r2SCAN gives Sr$_2$Pd$_5$Ga$_3$ (Ibam) an average Bader volume per Sr atom of 18.4 Å3, an average Bader volume per Pd atom of 22.5 Å3 and an average Bader volume per Ga atom of 16.7 Å3.
r2SCAN predicts that PdCu2Zn (P4/mmm) has an average Bader volume per Pd atom of 16.1 Å3, an average Bader volume per Cu atom of 11.8 Å3 and an average Bader volume per Zn atom of 11.3 Å3.
r2SCAN predicts that LiGe (I4$_1$/a) has an average Bader volume per Li atom of 3.8 Å3 and an average Bader volume per Ge atom of 30.3 Å3.
r2SCAN+rVV10 gives OsBr6Cl (C2/c) an average Bader volume per Os atom of 15.0 Å3, an average Bader volume per Br atom of 32.4 Å3 and an average Bader volume per Cl atom of 27.9 Å3.
r2SCAN gives Sr$_2$RuZnN (P4/mmm) an average Bader volume per Sr atom of 19.2 Å3, an average Bader volume per Ru atom of 27.4 Å3, an average Bader volume per Zn atom of 31.1 Å3 and an average Bader volume per N atom of 13.2 Å3.
r2SCAN gives Mn$_6$Ni$_{16}$P$_7$ (Fm$\bar{3}$m) an average Bader volume per Mn atom of 11.3 Å3, an average Bader volume per Ni atom of 10.4 Å3 and an average Bader volume per P atom of 12.9 Å3.
r2SCAN gives RbCoTiS$_3$ (P2$_1$/m) an average Bader volume per Rb atom of 26.5 Å3, an average Bader volume per Co atom of 11.9 Å3, an average Bader volume per Ti atom of 9.1 Å3 and an average Bader volume per S atom of 26.8 Å3.
r2SCAN+rVV10 gives AgNSr2 (R-3m, no. 166) an average Bader volume per Sr atom of 19.7 Å3, an average Bader volume per Ag atom of 37.0 Å3 and an average Bader volume per N atom of 21.6 Å3.